{"compound": "MnNi7 (111)", "space_group": "Fm-3m", "method": "BEEF-vdW, on RPBE's structures", "BEEF-vdW oxygen adsorption energy E_ads [eV]": -0.19}
{"compound": "Pt2Ge (001)", "space_group": "I4/mmm", "method": "BEEF-vdW, on RPBE's structures", "BEEF-vdW oxygen adsorption energy E_ads [eV]": 1.45, "BEEF-vdW adsorption energy of CO [eV]": -0.99, "BEEF-vdW adsorption energy difference E_ads(O) − E_ads(CO) [eV]": 2.44}
{"compound": "PtTe (0001)", "space_group": "R-3m", "method": "BEEF-vdW, on RPBE's structures", "BEEF-vdW oxygen adsorption energy E_ads [eV]": 1.91, "BEEF-vdW adsorption energy of OOH [eV]": 4.09, "BEEF-vdW adsorption energy difference E_ads(O) − E_ads(OOH) [eV]": -2.17}
{"compound": "Sc5Sb4Se (001)", "space_group": "I4/m", "system": "slab: large", "method": "BEEF-vdW, on RPBE's structures", "BEEF-vdW oxygen adsorption energy E_ads [eV]": -0.43}
{"compound": "MnPt (101)", "space_group": "P4/mmm", "method": "BEEF-vdW, on RPBE's structures", "BEEF-vdW oxygen adsorption energy E_ads [eV]": -0.18, "BEEF-vdW nitrogen adsorption energy E_ads [eV]": 0.49, "BEEF-vdW adsorption energy difference (N minus O) [eV]": 0.67}
{"compound": "Fe5Co6Ge", "space_group": "Immm", "system": "(001) surface", "method": "BEEF-vdW, on RPBE's structures", "BEEF-vdW oxygen adsorption energy E_ads [eV]": -0.66}
{"compound": "NbNiSi (210)", "space_group": "Pnma", "method": "BEEF-vdW, on RPBE's structures", "BEEF-vdW oxygen adsorption energy E_ads [eV]": -1.39, "BEEF-vdW carbon adsorption energy E_ads [eV]": 1.92, "BEEF-vdW adsorption energy difference (C minus O) [eV]": 3.31}
{"compound": "MnCo5Ga4 (110)", "space_group": "P4/mmm", "method": "BEEF-vdW, on RPBE's structures", "BEEF-vdW oxygen adsorption energy E_ads [eV]": -0.72}
{"compound": "ZrSb", "space_group": "P213", "system": "(100) surface", "method": "BEEF-vdW, on RPBE's structures", "BEEF-vdW oxygen adsorption energy E_ads [eV]": -1.35}
{"compound": "Sc4Sb3Te", "space_group": "Cmmm", "system": "(010) surface", "method": "BEEF-vdW, on RPBE's structures", "BEEF-vdW oxygen adsorption energy E_ads [eV]": -0.42}
{"compound": "Sc10Ga3Sb3 (0001)", "space_group": "P-62m", "method": "BEEF-vdW, on RPBE's structures", "BEEF-vdW oxygen adsorption energy E_ads [eV]": -3.54}
{"compound": "CuAl2-type AgIn2 (110)", "method": "BEEF-vdW, on RPBE's structures", "remark": "relaxed again to a volume 9% larger than its try's", "BEEF-vdW oxygen adsorption energy E_ads [eV]": 0.31, "BEEF-vdW adsorption energy of OOH [eV]": 3.04, "BEEF-vdW adsorption energy difference E_ads(O) − E_ads(OOH) [eV]": -2.73}
{"compound": "LaMn2Si2 (001)", "space_group": "I4/mmm", "method": "BEEF-vdW, on RPBE's structures", "BEEF-vdW oxygen adsorption energy E_ads [eV]": -2.02, "BEEF-vdW nitrogen adsorption energy E_ads [eV]": -1.53, "BEEF-vdW adsorption energy difference (N minus O) [eV]": 0.49}
{"compound": "ScWB3", "space_group": "Cmcm", "system": "(131) surface", "method": "BEEF-vdW, on RPBE's structures", "BEEF-vdW oxygen adsorption energy E_ads [eV]": -2.58}
{"compound": "TaVN", "space_group": "P4/nmm", "system": "(001) surface, slab: large", "method": "BEEF-vdW, on RPBE's structures", "BEEF-vdW oxygen adsorption energy E_ads [eV]": -0.19}
{"compound": "Co23B6", "space_group": "Fm-3m", "system": "(111) surface", "method": "BEEF-vdW, on RPBE's structures", "BEEF-vdW oxygen adsorption energy E_ads [eV]": -0.49}
{"compound": "orthorhombic PdSe2 (001)", "system": "slab: large", "method": "BEEF-vdW, on RPBE's structures", "BEEF-vdW oxygen adsorption energy E_ads [eV]": 2.05, "BEEF-vdW adsorption energy of CO [eV]": -0.02, "BEEF-vdW adsorption energy difference E_ads(O) − E_ads(CO) [eV]": 2.07}
{"compound": "YThN2 (110)", "space_group": "P4/mmm", "method": "BEEF-vdW, on RPBE's structures", "BEEF-vdW oxygen adsorption energy E_ads [eV]": -1.55}
{"compound": "1T-RhTe2", "space_group": "P-3m1", "system": "(0001) surface", "method": "BEEF-vdW, on RPBE's structures", "BEEF-vdW oxygen adsorption energy E_ads [eV]": 1.78, "BEEF-vdW adsorption energy of OOH [eV]": 3.89, "BEEF-vdW adsorption energy difference E_ads(O) − E_ads(OOH) [eV]": -2.11}
{"compound": "L10 FePd (101)", "method": "BEEF-vdW, on RPBE's structures", "BEEF-vdW oxygen adsorption energy E_ads [eV]": -0.27}
{"compound": "Mn2CoSn3", "space_group": "Cmmm", "system": "(001) surface", "method": "BEEF-vdW, on RPBE's structures", "BEEF-vdW oxygen adsorption energy E_ads [eV]": -0.48}
{"compound": "CaNiSi (100)", "space_group": "P2_1/c", "method": "BEEF-vdW, on RPBE's structures", "BEEF-vdW oxygen adsorption energy E_ads [eV]": -2.11, "BEEF-vdW carbon adsorption energy E_ads [eV]": 2.20, "BEEF-vdW adsorption energy difference (C minus O) [eV]": 4.31}
{"compound": "TaPd12In3 (010)", "space_group": "Cmmm", "system": "slab: large", "method": "BEEF-vdW, on RPBE's structures", "BEEF-vdW oxygen adsorption energy E_ads [eV]": 0.93}
{"compound": "Mg4Rh3Ag", "space_group": "R-3m", "system": "(0001) surface", "method": "BEEF-vdW, on RPBE's structures", "BEEF-vdW oxygen adsorption energy E_ads [eV]": -0.65, "BEEF-vdW adsorption energy of OOH [eV]": 2.70, "BEEF-vdW adsorption energy difference E_ads(O) − E_ads(OOH) [eV]": -3.35}